Computed values

the reaction Ru(acac)2* + H* → Ru(acac)* + Hacac* on Al-terminated RuAl(100), Hacac: acetylacetone (enol), acac: acetylacetonate; r2SCAN+rVV10//rev-vdW-DF2 (remark: this method puts whole depositions too far uphill); reaction energy (each species adsorbed separately) 0.61 eV
ordered Sc0.125Al0.875N in Cm, no. 8, antimony atom occupying a scandium lattice site (SbSc), chemically ordered alloy; r²SCAN (remark: this charge state isn't settled); Bader charge of the Sb atom (defect charge -2) 0.36 e
gaseous Ti(CF3)Cl3⁻, doublet, anion of: trichloro(trifluoromethyl)titanium; ωB97X-D3(BJ); Ti-C distance 2.177 Å; shortest Ti-Cl distance (center to ligand) 2.263 Å; longest Ti-Cl distance (center to ligand) 2.281 Å; smallest C-Ti-Cl angle 101 degrees; largest C-Ti-Cl angle 106 degrees; smallest Cl-Ti-Cl angle 108 degrees
(101) surface of α-cristobalite SiO2 bearing 2.4 trimethylsiloxy and 2.4 OH groups per square nanometer, surface C atom (bonded to 3 H, and to F of the adsorbate; 0.9 Å below the adsorbate-free surface's top heavy atom) beside reacted F2 (split into F (on Si) and CH3F (with CH3 from the slab, with no bond to the surface)), areal coverage of 0.61 per square nanometer; r2SCAN ΔSCF on r2SCAN+rVV10 geometries (remark: its lab check passed, but had no case like this; one of several forms of this termination; other products may be lower); core-level C 1s binding energy (from the vacuum level of the adsorbate-free surface, calibrated to one measured line) 292.11 eV
diamond cubic elemental silicon, niobium interstitial (Nb_i), overall spin moment 2 μB when the defect charge is +1, 1 μB when it is 0; DD-r2SCAN + one-dimensional multiphonon theory with HSE06 coupling (remark: from an extrapolated curve; other routes probably dominate; such values missed their lab check badly, and real capture can be far faster); direct multiphonon capture cross-section at 300 K (electron capture at charge +1) 5e-22 cm²; direct multiphonon capture cross-section at 300 K (hole capture at charge 0) 9.4e-23 cm²
gas-phase oxidative addition Ru(C2H5)Cp(CO) + HI → RuH(C2H5)CpI(CO); ωB97X-D3(BJ); Hirshfeld charge on the Ru in the first reactant 0.29 e; I-H distance (reacting bond in the second reactant) 1.61 Å; I-H Mayer bond order (reacting bond in the second reactant) 0.99; Hirshfeld charge on the I in the second reactant -0.06 e
gas-phase dissociative electron attachment e⁻ + AlH(nBu) → AlH + nBu⁻; CCSD(T)//ωB97X-D3(BJ) (remark: not checked against measurements); thermochemical threshold energy at 0 K 1.73 eV
gaseous Ir(CO)(NO), name: carbonyl(nitrosyl)iridium; B2GP-PLYP-D3(BJ)//ωB97X-D3(BJ) (remark: not checked against measurements; the double hybrid and the other functionals disagree); adiabatic electron affinity 0.76 eV
[Pd(C5H7O2)(H2O)2]⁺(aq), square planar, singlet, ligand bound by 2 carbonyl O; ligand, in any protonation state: acetylacetonate; B3LYP-D4/C-PCM with no outer waters (remark: a structure keeps a stray imaginary mode); O-H bond length of the most positive H 0.974 Å; zero-point energy 428.5 kJ/mol; coordination number of Pd 4
surface reaction CH2OH_ads → CHOH_ads + H_ads on Ti5Si3(0001), Si/Ti termination; harmonic transition-state theory on optB88-vdW//rev-vdW-DF2 (remark: the same calculation in rev-vdW-DF2 missed its lab check on barriers; the program warned about an electronic state; the barrier may be too low, as DFT didn't follow the whole path); log10 of the forward rate constant in s⁻¹ (200 °C) 3.8; log10 of the forward rate constant in s⁻¹ (300 °C) 5.5; log10 of the forward rate constant in s⁻¹ (400 °C) 6.7; log10 of the backward rate constant in s⁻¹ (300 °C, per site at unit coverages) -1.4
a-InGaZnO4 obtained at a quenching rate of 3 K ps⁻¹, In atom (bonded to 5 O; 3.97 Å from the defect) at an O vacancy (charge +2; the missing O was bonded to 1 In, 1 Ga and 1 Zn; nearest metals Ga at 2.2 Å, In at 2.3 Å, Zn at 2.3 Å, Zn at 2.7 Å and Zn at 3.2 Å); LAK on r2SCAN geometries (remark: such values missed their lab check, which had only other elements; a learned potential made the glass); quadrupole coupling C_Q of ¹¹⁵In -155 MHz
beta-trisilicon tetranitride, scandium atom occupying a silicon lattice site (ScSi), charge state -1; r²SCAN; Bader charge of N (mean over 4 atoms 2.0 Å from the defect's centre) -2.19 e; Bader charge of N (one atom 2.9 Å from the defect's centre) -2.32 e; Bader charge of Si (mean over 3 atoms 3.0 Å from the defect's centre) 3.09 e; Bader charge of Si (mean over 3 atoms 3.1 Å from the defect's centre) 3.09 e; Bader charge of Si (mean over 2 atoms 3.2 Å from the defect's centre) 3.09 e; Bader charge of N (one atom 3.2 Å from the defect's centre) -2.31 e
calcium subnitride (Ca2N) in R-3m, no. 166, cell and coordinates from the r²SCAN meta-GGA; r2SCAN + Boltzmann transport with a constant mean free path (remark: this method missed its lab check; without dispersion, so weakly bound layers or chains may lie too far apart; so anisotropic that a polycrystal's value can lie far from the mean); apparent carrier density from the size of the mean Hall coefficient at 295 K 2.04 ×10²² cm⁻³; Hall mobility at 295 K per nm of mean free path 0.940 cm²/(V s)
single bismuth atom on the (111) face of nickel; RPBE; distance to the nearest Ni atom (at its lowest site) 2.58 Å; height above the clean surface's outermost atom (at its lowest site) 2.11 Å; Bader charge (at its lowest site) 0.30 e; magnitude of its Hirshfeld spin moment (at its lowest site) 0.02 μB; energy in the hcp hollow less that in the fcc hollow 0.011 eV
amorphous HfO2 with 6.7 OH per nm², reaction [C5H9O2]* + Hf(NMe2)4 → NMe2* + [C5H9O2]Hf(NMe2)3* (Hf(NMe2)4 = tetrakis(dimethylamido)hafnium) at a full inhibitor layer of pivalic acid (bound by tBuCOOH + OH* → C5H9O2* + H2O; 3.3 per nm²), less one molecule per cell,, 1.19 nm² cell, gas at 10 Pa; transition-state theory on r2SCAN+rVV10 (remark: not checked against measurements; from a constrained structure, not a true saddle; one patch of a glass that a learned potential made; with estimated vibrations); log10 of the prefactor of the reaction from the adsorbed state in s⁻¹ (250 °C) 7.9; log10 of the rate constant of the reaction from the adsorbed state in s⁻¹ (250 °C) 0.1
short-circuited Pt(111)/wurtzite AlN(0001)/Pt(111) capacitor, 6 cation layers thick, fcc Pt strained to match the film, abrupt interfaces, single domain, layers numbered along the polarization direction; r2SCAN+rVV10 (remark: not checked against measurements; an electrode reconstructed); density of states at the Fermi level in cation plane 1 0.0064 per eV per cation; density of states at the Fermi level in cation plane 2 0.0013 per eV per cation; density of states at the Fermi level in cation plane 3 0.00023 per eV per cation; density of states at the Fermi level in cation plane 4 0.00052 per eV per cation; density of states at the Fermi level in cation plane 5 0.0047 per eV per cation; density of states at the Fermi level in cation plane 6 0.011 per eV per cation
the reaction SiBr2Cl2* → SiBr2Cl* + Cl* on Si-terminated tetragonal WSi2(112); harmonic transition-state theory on optB88-vdW//rev-vdW-DF2 (remark: the same calculation in rev-vdW-DF2 missed its lab check on barriers; a lower path, on which other bonds change too, may exist); log10 of the forward rate constant in s⁻¹ (200 °C) 6.7; log10 of the forward rate constant in s⁻¹ (300 °C) 7.9; log10 of the forward rate constant in s⁻¹ (400 °C) 8.8; log10 of the backward rate constant in s⁻¹ (300 °C, per site at unit coverages) -6.1; log10 of the reaction probability per collision from the gas (300 °C) -4.2
h-boron nitride, carbon atom occupying a nitrogen lattice site (CN), at the measured lattice, charge -1, atom: B with 1 C at 1.46 Å and 2 N at 1.47 Å, 1.5 Å from the defect; r2SCAN ΔSCF (remark: such values missed their lab check, which had only other elements); core-level B 1s binding-energy shift (relative to the perfect crystal) -2.89 eV; initial-state part of the B 1s shift (relative to the perfect crystal) -2.58 eV; final-state (screening) part of the B 1s shift (relative to the perfect crystal) -0.31 eV
gas-phase reaction between IrCl3 and CH3 yielding IrCl2 and CH3Cl by abstraction; ωB97X-D3(BJ); activation entropy at 298 K and 1 bar (from separated reactants, quartet path) -142.6 J/(mol K); zero-point contribution to the activation enthalpy (from separated reactants, quartet path) 12.1 kJ/mol
the reaction CH3C(C)CHC(C)CH2* → CH3C(C)CHC(C)CH* + H* on Ru(0001); rev-vdW-DF2; C-H distance in the transition state (breaking bond) 1.68 Å; magnitude of the transition state's imaginary frequency (rigid slab) 842 cm-1; net Bader charge on the adsorbate in the transition state -1.27 e; zero-point correction to the forward barrier -0.18 eV
gaseous Ga(iPr)2, name: diisopropylgallium; binary-encounter-Bethe (BEB) theory on Hartree-Fock orbitals with an ωB97M-V threshold (remark: not checked against measurements); total electron-impact ionization cross section at 50 eV 18.9 Å²; total electron-impact ionization cross section at 70 eV 19.9 Å²; total electron-impact ionization cross section at 100 eV 19.2 Å²; total electron-impact ionization cross section at 200 eV 15.2 Å²; total electron-impact ionization cross section at 500 eV 9.03 Å²; total electron-impact ionization cross section at 1000 eV 5.54 Å²
HF2⁻-induced rupture of the Ge–Ge bond in the model SiGe cluster Ge(GeH3)(SiH3)(OH)-GeH3 in water, with 3 extra water molecules treated explicitly, 1 mol L⁻¹ etchant, direct pathway involving no adduct; ωB97M-V/SMD//B3LYP-D4 (remark: this method missed its lab check; ωB97M-V's barriers for Ge and SiGe are far above those from measured etch rates); Gibbs energy barrier at 25 °C (largest rise from the reactants or any minimum reached first) 137.2 kJ/mol; log10 of the Eyring rate per bond in s⁻¹ (25 °C, 1 mol/L of etchant) -11.2; log10 of the second-order Eyring rate constant per bond in L mol⁻¹ s⁻¹ (25 °C, dilute limit) -11.2
an O vacancy with added 2 H near the interface of amorphous Al2O3 on amorphous In3GaZn2O8, 6.7 Å into the amorphous In3GaZn2O8 from interface 2; HISS (remark: one site in one model; shallow levels aren't counted; the passivant doesn't stay bonded at the defect; the defect moves or rebonds away from this site); stable charge with the Fermi level at the VBM of amorphous In3GaZn2O8 4 e; stable charge with the Fermi level at the CBM of amorphous In3GaZn2O8 2 e
gaseous CuCp2, name: bis(cyclopentadienyl)copper; ωB97M-V without VV10//ωB97X-D3(BJ); dipole moment 0.00 D